Calculated properties

Task: estimate the ωB97M-V//ωB97X-D3(BJ) result for Br atom loss from gas-phase SiH$_2$Br⁻ to give SiH$_2$⁻ (remark: not checked against measurements).
Answer: dissociation energy D_0 3.94 eV

Q: What does rev-vdW-DF2 give for the reaction Ta(N(CH3)2)* → Ta(CH3NCH2)* + H* on Al-terminated Al3Ta(110) (remark: this method missed its lab check; the barrier may be too low, as DFT didn't follow the whole path)?
A: The activation barrier relative to the adsorbed reactant is 0.39 eV.

Q: What does r2SCAN-D4//ωB97X-D3(BJ) give for gaseous GaH2(OH2) (name: aquadihydridogallium) (remark: not checked against measurements)?
A: The vertical ionization potential is 7.23 eV, the AIE is 5.91 eV, the VEA is 0.13 eV, the AEA to a weakly bound anionic complex of fragments is 1.21 eV and the VDE (anion optimizes to a loose complex of fragments) is 2.05 eV.

Q: What does HSE06 give for the point defect Ti$_{Si}$ in beta-Si$_3$N$_4$ (charge -2, spin 1, about Cs symmetry, nucleus: N with 3 Si at 1.72 to 1.76 Å, 3.25 Å from the atom with the most spin)?
A: The ¹⁴N isotropic hyperfine coupling constant is 4.62 MHz, the ¹⁴N anisotropic hyperfine constant b (A∥ = a + 2b) is 0.37 MHz, the e²Qq/h (¹⁴N) is -2.30 MHz, the quadrupolar asymmetry parameter η$_Q$ is 0.23, the integrated spin magnetization in the atom's Voronoi volume is 0.023 electrons and the s-projected spin magnetization within the atom's PAW sphere is 0.003 electrons.

Task: estimate the transition-state theory on HSE06-D3(BJ)//r2SCAN+rVV10 result for the etch step (*O)2SiF2 + ClF3(g) → (*O)SiF3 + *OClF2 (ClF3 breaking the Si-O back bond) on α-quartz SiO2(0001) with 9.7 F per nm² (1.44 nm² cell) (remark: r2SCAN+rVV10 missed its lab check on barriers; a lower path may exist).
Answer: log10 of the pseudo-first-order rate constant in s⁻¹ per free site, from the gas at 1 Torr and 25 °C -24.9, log10 of the pseudo-first-order rate constant in s⁻¹ per free site, from the gas at 1 Torr and 250 °C -14.3, log10 of the pseudo-first-order rate constant in s⁻¹ per free site, from the gas at 1 Torr and 600 °C -8.5, log10 of the rate constant (s⁻¹) from the adsorbed state at 25 °C -16.9 and log10 of the rate constant (s⁻¹) from the adsorbed state at 250 °C -5.3

Task: estimate the r²SCAN result for an In atom (bonded to 6 O; 2.71 Å from the defect) at interstitial H (charge +1; as a hydroxyl; nearest metals Zn at 2.2 Å, Zn at 2.5 Å, Zn at 2.5 Å, In at 2.7 Å and Zn at 3.1 Å) in amorphous oxide with a metal composition of In:Ga:Zn = 1:1:2 (remark: such values missed their lab check, which had only other elements; a learned potential made the glass).
Answer: C_Q (e²qQ/h) of ¹¹⁵In -305 MHz and η$_Q$ 0.36

Q: What does r2SCAN+rVV10 give for a gain peak (mostly the antisymmetric C-H stretch of CH3 bonded to C; the higher in wavenumber of 2 such) in the infrared difference spectrum (after less before, reacting groups only, field normal to the surface, 20 cm-1 line width) of the step O-H* + Hf(NEtMe)4 → O-Hf(NEtMe)3* + HNEtMe on OH/H-terminated Ge(100)-(2×1) (one of each per dimer, all OH on the same side of the dimer row) (1.3 nm² cell) (remark: the product may have lower forms)?
A: The harmonic vibrational wavenumber ν̃ is 3083 cm^-1.

Task: estimate the PBEsol result for a 4-atom Pt cluster on bare β-Mo2N(001) (lowest form found, unreacted with the surface) (remark: the same calculation in r2SCAN+rVV10 missed its lab check; a much lower form may have been missed).
Answer: energy released per atom when isolated adatoms aggregate into the cluster (positive if exothermic) -0.14 eV and per-atom energy with the bulk metal as zero 0.13 eV

Task: estimate the transition-state theory on optB88-vdW//r2SCAN+rVV10 result for MoF6 adsorbed on clean Mo(110) (1.12 nm² cell, gas at 10 Pa) (remark: not checked against measurements).
Answer: lg θ$_{eq}$ for molecular adsorption at 250 °C, with no reactions considered 0.0

Q: What does PBE0-D3(BJ)//ωB97X-D3(BJ) give for gaseous CoCl2(NH2) (name: amidodichlorocobalt) (remark: the triplet is spin-contaminated, so the true gap may differ much)?
A: The triplet energy relative to the quintet (without ZPE) is 0.37 eV.

Task: estimate the rev-vdW-DF2 result for Ni(CO)3 adsorbed on Si-terminated NiSi2(111).
Answer: nearest-neighbour distance from adsorbate Ni to surface Ni 2.61 Å, shortest adsorbate-to-substrate Ni–Si bond distance 2.80 Å, largest Ni-C bond length inside the adsorbate 1.82 Å and C–O bond length in the adsorbate 1.15 Å

Task: estimate the B2GP-PLYP-D3(BJ)//ωB97X-D3(BJ) result for the gas-phase EI fragmentation pathway GeCl$_2$Br$_2$ + e⁻ → GeCl$_2$Br + Br⁺ + 2e⁻ (remark: not checked against measurements).
Answer: thermochemical threshold E$_{th}$(0 K) 14.82 eV

Task: estimate the ωB97M-V//r2SCAN+rVV10 result for the etch step CH3Cl(g) → CH3 (on 1 O) + Cl (on 1 Zr) (CH3Cl breaking its C-Cl bond) on ZrO$_2$($\bar{1}$11) (monoclinic phase, bare surface) (1.33 nm² cell) (remark: not checked against measurements).
Answer: E$_{ads}$ before reaction (negative = bound) -0.79 eV and reaction energy relative to the separated reactants -1.58 eV

Task: estimate the HSE06 result for a Si atom (bonded to 3 O at 1.61 to 1.62 Å and 1 N at 1.69 Å; bonded to the added N; 5.2 Å into the amorphous SiO2 from the interface) at an O vacancy with added NH (charge 0; 6.3 Å into the amorphous SiO2 from the interface) in a stack of bilayer model 2 of a-SiO$_2$ on top of a-InGaZnO$_4$ (remark: one small model of the interface).
Answer: ground-state intrinsic atomic orbital charge q$_{IAO}$ of Si 1.78 e

Q: What does DD-PBE0 give for H interstitial in amorphous In-Zn-O (In:Zn = 2:1) (remark: a learned potential made the glass; not checked against measurements)?
A: The standard deviation over sites of the lowest single-hop barrier for proton transfer to another O, charge +1 is 0.31 eV.

Q: What does r2SCAN+rVV10 give for PhSH adsorbed on Si(100)-(2×1), with one H on each dimer atom (coverage 0.85 per nm², intact)?
A: The minimum nonbonded S(ads)···H(surf) distance is 2.82 Å.

Q: What does PBEsol give for the fcc Cu(111) / 4 atomic planes of bcc W(110) / fcc Cu(111) junction (listed from the bottom up, matched at 9:7:9 surface cells, strained by up to 1.7%, each crystal's close-packed rows turned from the last one's by 7° then 7°, the two leads twinned) (remark: the same calculation in r2SCAN missed its lab check; an idealized interface)?
A: The work of adhesion W$_{ad}$ at the W/upper Cu interface is 4.04 J/m^2.

Task: estimate the r²SCAN result for the point defect Pb$_{Hf}$ in baddeleyite-type HfO$_2$ (in its lowest form at each charge) (remark: not checked against measurements).
Answer: (0/2-) defect level above the top of the valence band 2.46 eV, dε(0/-2)/dP, referenced to the VBM 40 meV/GPa and d(E$_C$ − E$_T$)/dp, 0/-2 level -34 meV/GPa

Q: What does PBEsol on HSE06 geometries give for the Al$_{Ga}$–F$_{i}$ pair in monoclinic InGaZnO$_4$ (space group P2/m) (Ga and Zn ordered in rows, charge 0, spin 1/2, about C1 symmetry)?
A: The integrated spin density summed over all Al sites is 0.00 electrons, the integrated spin density summed over all F sites is 0.05 electrons, the integrated spin density summed over all Ga sites is -0.01 electrons, the integrated spin density summed over all In sites is 0.00 electrons, the integrated spin density summed over all O sites is 0.91 electrons and the integrated spin density summed over all Zn sites is 0.04 electrons.

Q: What does r²SCAN give for an O atom (neighbours Ga at 1.92 Å (which has 4 O), In at 2.11 Å (5 O), In at 2.17 Å (5 O), In at 2.27 Å (6 O)) in amorphous oxide with a metal composition of In:Ga:Zn = 2:1:1 (defect-free, quenched sample 5) (remark: not checked against measurements; a learned potential made the glass)?
A: The ΔE$_B$(O 1s, initial state) with respect to the pristine-film O average is 0.62 eV.

Task: estimate the PBE0-D3(BJ) result for the gas-phase reaction [MgI2]2 → 2 MgI2 (remark: not checked against measurements).
Answer: dissociation enthalpy at 298 K 146.3 kJ mol⁻¹ and reaction entropy at a temperature of 298 K and a pressure of 1 bar 144 J/(mol K)

Task: estimate the LDA result for wurtzite Al$_{0.75}$Sc$_{0.25}$N containing 8.33 at.% gadolinium relative to total cations (stress-free, one quasi-random Al32Sc12Gd4N48 cell, uniform polarization reversal through the layered hexagonal structure) (remark: the same calculation in r2SCAN+rVV10 missed its lab check; real films switch at far lower fields).
Answer: intrinsic E$_c$ from the steepest slope of the path (forward) 13.7 MV/cm and intrinsic coercive field from max. dE/dP along the path, backward switching 12.7 MV/cm

Task: estimate the PBEsol result for a (001)-oriented rock-salt SrO/BaO superlattice (2 and 2 cation planes in turn, stress-free, space group P4/nmm) (remark: not checked against measurements).
Answer: softest optical mode frequency at Γ (16 atoms per cell, LO-TO splitting not included) 60 cm^-1 and Gamma-point frequency of the top optical branch (16-atom cell, nonanalytic term omitted) 395 cm^-1

Task: estimate the PBEsol result for F at the Σ5 (210)[001] symmetric tilt grain boundary in fcc Ir (one solute atom per 0.83 nm²) (remark: only its sign in r2SCAN was checked against measurements; a lower, rearranged form isn't counted; the fracture surfaces are metastable).
Answer: Rice-Wang embrittlement energy per solute atom, signed negative for embrittlers and positive for cohesion enhancers, solute not redistributed after cleavage -2.43 eV